Simulation summary

At the transition-state theory on ωB97M-V//r2SCAN+rVV10 level, the reaction [C6H5O3P]H* + HfCl4 → [C6H5O3P]HfCl3* + HCl at a full inhibitor layer of phenylphosphonic acid (bound by PhPO3H2 + OH* → PC6H5O3* + H* + H2O; 3.3 per nm²), less one molecule per cell, on amorphous HfO2 with 6.7 OH per 100 Å² of surface (1.19 nm² cell, gas at 10 Pa) (remark: not checked against measurements; one patch of a glass that a learned potential made; with estimated vibrations) shows an Arrhenius parameter Ea for the rate constant from the adsorbed state at 250 °C of 0.76 eV, a log k (base 10, k in s⁻¹) for the surface reaction from the adsorbed state at 250 °C of 5.8, a log10(k_rev/s⁻¹) at 250 °C of 9.5, an Arrhenius activation energy for desorption of the gaseous product at 250 °C of 0.30 eV, a log10 of the desorption rate constant of the gaseous product in s⁻¹ at 250 °C of 13.0 and a log10 of the reaction probability at 250 °C of 0.0.
At the r2SCAN+rVV10 level, the reaction Ru(EtCp)2 → Ru(EtCp)* + EtCp* (Ru(EtCp)2 = bis(ethylcyclopentadienyl)ruthenium) at a full inhibitor layer of 1,3-diisopropylimidazol-2-ylidene (bound by IiPr → IiPr*; 1.3 per nm²), less one molecule per cell, on clean (111) surface of copper (1.48 nm² cell) shows a reacting ruthenium–carbon distance at the transition state, shortest of 5 of 2.22 angstrom, a TS Ru–C distance (reacting, longest of 5) of 3.11 angstrom, a r‡(Ru–Cu) for the reacting atoms of 2.55 angstrom and a r‡(C–Cu) for the reacting atoms of 2.34 angstrom.
According to r2SCAN+rVV10, (1,3-cyclohexadiene)(methylcyclopentadienyl)iridium adsorbed on a full inhibitor layer of (dimethylamino)trimethylsilane (bound by SiMe3(NMe2) + H* → SiC3H9* + C2H7N; 0.7 per nm²) on methylated amorphous SiO2 (a model of SiOCH), with 2.8 Si-CH3 and 1.4 OH per nm² (1.45 nm² cell) (remark: one patch of a glass that a learned potential made; the slab may have a lower form) has a closest H···O contact, H of the molecule to O of the surface of 2.41 angstrom, an elevation of the precursor's Ir above the highest non-hydrogen atom of the undisturbed layer of 0.1 angstrom and a net Bader charge of the adsorbed molecule of 0.01 e.
At the transition-state theory on optB88-vdW//r2SCAN+rVV10 (no better than guessing on published processes) level, the initial uptake of tricarbonyl(2,3-dimethylbutadiene)ruthenium with no inhibitor on bare Ru(0001) versus β-Si3N4(0001) with 6.0 Cl and 6.0 NH per nm² (precursor at 10 Pa) (remark: r2SCAN+rVV10 missed its lab check on sticking probabilities; first steps on ideal surfaces, not a film's selectivity; this approach missed its lab check on selectivity; uptake on Ru(0001) may be too high) shows an uptake rate ratio, Ru(0001) versus chlorinated Si3N4 (log10), at 150 °C of 16.5, an uptake rate ratio, Ru(0001) versus chlorinated Si3N4 (log10), at 250 °C of 14.2 and an uptake rate ratio, Ru(0001) versus chlorinated Si3N4 (log10), at 350 °C of 12.6.